Within DFT-PBE, a (110)-oriented surface of zinc germanate (Zn2GeO4) [I-42d] (d_slab = 12.6 Å) is found to have an ionization energy of 7.48 eV.
A (11-20)-oriented surface of In3PAsSb [P3m1] (d_slab = 8.9 Å) was studied in PBE+D3(BJ), where its ionization energy equals 4.86 eV.